Within r²SCAN molecular dynamics, one impact of a neutral 50 eV Ar atom on bare Si(111), with adatoms and rest atoms (2×2) (0° incidence, line of flight 1.28 Å from Si located 1.3 Å under the top and 1.35 Å from Si located 1.8 Å under the top, surface temperature 0 K, depths relative to the host's highest atom, below positive) (remark: one trajectory, not a mean) is found to have a total kinetic energy of the slab atoms after 0.8 fs of 0.00 eV, a total kinetic energy of the slab atoms after 5 fs of 0.00 eV, a total kinetic energy of the slab atoms after 9.2 fs of 0.00 eV, a total kinetic energy of the slab atoms after 13.5 fs of 0.04 eV, a total kinetic energy of the slab atoms after 17.9 fs of 0.71 eV and a total kinetic energy of the slab atoms after 20.9 fs of 3.14 eV.
Within BEEF-vdW on rev-vdW-DF2 geometries, an ordered monolayer of the amine C10H6F17N (R-NH2 → RNH2*, R = 1H,1H,2H,2H-perfluorodecyl) on bare rutile SnO2(110) (1.86 molecules per nm², 2 per cell) (remark: not checked against measurements; sensitive to the slab's thickness) is found to have a reaction energy per molecule relative to the uncoated surface and gas-phase molecules (negative = favorable) of -2.31 eV.
Within DFT-PBEsol, chlorine substituted on an Si site at the coincidence interface of tetragonal MoSi2(110) with N-terminated wurtzite-structure AlN(000-1) (solute coverage 1 atom per 0.71 nm², 4:9 coincidence cell, 0.1° rotation, AlN strained -2.8% and -3.1%) (remark: not checked against measurements; an idealized interface, with no sites tried inside the AlN) is found to have an E_seg,min (from a substitutional site in bulk MoSi2, negative if bound) of -2.32 eV.
α-In2Se3-type GaInSeTe2 monolayer, atomic planes Te/Ga/Se/In/Te from bottom to top (polar initial geometry, 4-coordinated metal lower and 6-coordinated metal upper, then relaxed) was studied in r²SCAN+rVV10 (remark: not checked against measurements), where its Ga–Se bond length at 4-coordinated Ga equals 2.33 angstrom, its Ga–Te bond length at 4-coordinated Ga equals 2.69 angstrom, its In–Te bond length at 6-coordinated In equals 2.84 angstrom and its In–Se bond length at 6-coordinated In equals 2.91 angstrom.
Within DFT-PBEsol, the band of the Zr-Cl stretch of Cl bonded to Zr (one mode per cell) at the reacting site after the step Hf-O-H* + ZrCl4 → Hf-O-ZrCl3* + HCl (earlier: HfCl4 binds at O-H and loses Cl as HCl, then H2O replaces the grafted group's Cl with OH, releasing HCl (three times)) on OH-terminated α-cristobalite SiO2(101) with 4.9 single Si-OH groups per nm² (in-plane cell area of 1.6 nm²) (remark: not checked against measurements; the product may have lower forms; less sure, as it couples to atoms that were held; rough, from few k-points) is found to have an absolute IR intensity A per cell (E ∥ surface, both directions summed) of 74 km/mol.
the conversion of surface-bound RuCl2(CO)3 and AlH2 into surface-bound RuCl(CO)3 and AlH2Cl on Ru(0001) was studied in harmonic transition-state theory on rev-vdW-DF2 (remark: this method missed its lab check on barriers; a ligand is bound by another atom than usual; the barrier may be too low, as DFT didn't follow the whole path), where its log10 k_b (s⁻¹ per site, unit coverages) at 300 °C equals 1.2.
a bilayer of SnSSe (Se-Sn-S from the bottom) on GaSe sliding from AbbA BaC to AbbA CbA stacking (sites lettered from the bottom, anions in capitals, strained to a common lattice) was studied in r²SCAN+rVV10 (remark: not checked against measurements), where its in-plane lattice constant equals 3.744 angstrom, its biaxial lattice strain on GaSe equals -0.19 %, its biaxial strain in the SnSSe layer (Se-Sn-S from the bottom) equals 0.21 %, its magnitude of the electrostatic potential drop across a lone SnSSe layer on this lattice equals 0.302 V, its change in the electrostatic potential step (top vacuum minus bottom vacuum) equals 24.0 mV and its switchable 2D polarisation (half the magnitude of the change in vertical dipole per unit area) equals 0.106 pC/m.
OCHCHCO/Rh(100) was studied in rev-vdW-DF2 (remark: this method missed its lab check on binding energies), where its harmonic Gibbs free energy of adsorption at 10 Pa and 200 °C equals -1.45 eV, its harmonic Gibbs free energy of adsorption at 10 Pa and 300 °C equals -1.14 eV and its harmonic Gibbs free energy of adsorption at 10 Pa and 400 °C equals -0.83 eV.
the initial complex of Sc(C2H5)Cl2 with Zn(C2H5)2 on the gas-phase ligand-exchange pathway to Sc(C2H5)2Cl + Zn(C2H5)Cl (singlet state) was studied in ωB97X-D3(BJ), where its entropy change from the isolated reactants at 298 K and 1 bar equals -206.9 J/(mol K), its Sc–Zn distance for the extra bond between the two reactants equals 2.61 angstrom, its Mayer bond index of the additional Sc–Zn bond joining the two reactants equals 0.16, its Sc–C distance for the extra bond between the two reactants equals 2.62 angstrom, its Mayer bond index of the additional Sc–C bond joining the two reactants equals 0.19 and its Sc–H distance for the extra bond between the two reactants equals 2.25 angstrom.
the gas-phase ion-pair formation e⁻ + Y(OH)(OiPr)2 → Y(OiPr)2⁺ + OH⁻ + e⁻ was studied in PBE0-D3(BJ)//ωB97X-D3(BJ) (remark: not checked against measurements), where its 0 K thermochemical limit for the reaction equals 8.79 eV.
Au at the Si position (AuSi) in 3C-silicon carbide (net spin moment: 2 μB for charge +1, 3 μB for charge 0) was studied in DFT-r2SCAN (remark: such values missed their lab check), where its FWHM at 0 K of the luminescence from electron capture by a centre of charge +1 equals 0.31 eV.
A surface N atom (bonded to 3 Si; 2.0 Å below the adsorbate-free surface's top heavy atom; N-Si 1.74 to 1.76 Å) beside intact adsorbed Hf(NMe2)4 on bare (10-10) β-Si3N4 (0.76 nm⁻² coverage) was studied in r²SCAN ΔSCF on r²SCAN+rVV10 geometries (remark: its lab check passed, but had no case like this; at best metastable, as a reacted form is lower; a bond of the surface opens), where its binding energy E_b of the nitrogen 1s level with respect to the vacuum level of the surface without adsorbates (calibrated to one measured line) equals 403.00 eV, its nitrogen 1s core-electron binding energy shift (ΔCEBE) from the same level in the substrate equals -0.51 eV, its initial-state component of the N 1s binding energy shift with respect to the substrate line equals -0.36 eV and its final-state contribution to the N 1s core-level shift relative to the substrate peak equals -0.15 eV.
Within DFT (LDA), Al,Gd-codoped polar orthorhombic (Pca2_1) Hf0.5Zr0.5O2 with Al on 6.25% and Gd on 6.25% of the cation sites and compensating vacancies on 3.12% of the O sites (σ = 0, Hf14Zr14Al2Gd2O62 SQS (one configuration), homogeneous P reversal through Pbcm, O anions traversing the metal planes) (remark: not checked against measurements) is found to have a polarization switching barrier of 141.0 meV per formula unit, a relative energy of the reversed state (initial state = 0, dopants not redistributed) of 3.9 meV per formula unit and a ferroelectric polarization P_s along c, half of the total reversal 2P_s of 77.2 μC/cm².
An In atom (bonded to 5 O; to 6 O without the defect; 2.88 Å from the defect) at an O vacancy holding one H (charge -1; as H on metal; the missing O was bonded to 2 In and 2 Ga; nearest metals Ga at 1.7 Å, Ga at 1.9 Å, In at 2.9 Å, In at 3.4 Å and In at 3.4 Å) in amorphous In-Ga-Zn oxide (In:Ga:Zn = 3:2:1) was studied in HSE06 on r²SCAN geometries (remark: such values missed their lab check, which had only other elements; a learned potential made the glass; it may ionize in a larger cell; metals trap two of the electrons, and in HSE06 such forms are almost never as stable as charge +1; includes a lasting rearrangement of the glass), where its ¹¹⁵In quadrupolar coupling constant C_Q equals -241 MHz.
CH3C adsorbed on Al-terminated Ni2Al3(10-11) was studied in rev-vdW-DF2, where its net Bader charge of the adsorbate equals -2.27 e, its adsorption-induced work function shift Δφ for a surface area of 1.21 nm² per adsorbate equals -0.11 eV and its highest adsorbate normal-mode frequency (harmonic approximation) equals 2952 cm⁻¹.
A La–La defect pair (LaAl–LaAl) in α-aluminum oxide (lowest-energy structure taken separately for each charge) was studied in DFT-HSE06 (remark: not checked against measurements), where its change in defect formation energy at -1.5% volumetric strain under hydrostatic deformation, charge state 0 equals 854 meV, its change in defect formation energy at +1.5% volumetric strain under hydrostatic deformation, charge state 0 equals -834 meV, its E_form(ε_biax = -2%) − E_form(ε_biax = 0), (001) plane, q = 0 equals 2502 meV, its E_form(ε_biax = +2%) − E_form(ε_biax = 0), (001) plane, q = 0 equals -2323 meV, its E_form(ε = -1%) − E_form(ε = 0), uniaxial σ ∥ [100], q = 0, lowest-energy orientation equals 410 meV and its E_form(ε = +1%) − E_form(ε = 0), uniaxial σ ∥ [100], q = 0, lowest-energy orientation equals -444 meV.